DFT results

crystal & space group & case & method & remark & result \\
\hline
adsorbate-free Rh (111) facet & - & surface Rh atom (bonded to H and 9 Rh, and to Si of the adsorbate; 0.1 Å above the adsorbate-free surface's top heavy atom) beside reacted SiHCl3 (split into Cl2Si (on Rh), H (on Rh) and Cl (on Rh)), adsorbed at a surface density of 1.01 × 10¹⁴ per cm² & r2SCAN on r2SCAN+rVV10 geometries & other products may be lower & Bader charge on Rh in the ground state -0.36 e; Rh Bader charge (core-hole state, incl. hole charge) -0.40 e \\
IrO2 (iridium oxide) & P42/mnm, #136 & Rh interstitial defect & DFT-r2SCAN & - & Rh Bader charge 0.89 e; magnetic moment on the Rh atom 0 μB; relaxation volume 13.6 Å³; minimum Rh-O distance 2.03 angstrom; minimum Rh-Ir distance 2.49 angstrom \\
Rh_i in amorphous SnO2 & - & charge state +3, averaged over cells & DFT-r2SCAN & a learned potential made the glass & Bader charge on the rhodium (Rh) atom at the migration transition state 1.19 e; transition-state total magnetic moment for migration 1 μB; distance between Rh and the closest neighboring atom in the activated state of migration 1.91 angstrom; saddle-point strain energy of the amorphous network during migration 5.46 eV \\
Rh_i in amorphous ZrO2 & - & charge state 0, averaged over cells & DFT-r2SCAN & a learned potential made the glass & Bader atomic charge of Rh at the migration starting point 0.22 e; total magnetisation at the starting point of the migration path 1 μB; NN distance of Rh (initial state, IS, of the migration path) 2.09 angstrom; lattice strain energy of the amorphous network before the migration jump 0.76 eV \\